Ca$_8$H$_8$SeTe$_3$ (#12)
functional: PBEsol
mass density: 3.692 g/cm^3
mean NN distance: 2.462 Å
a-axis lattice constant: 10.95 Å
cell length b: 10.95 Å
unit cell dimension c: 6.526 Å
conventional unit-cell parameter β: 114.7 °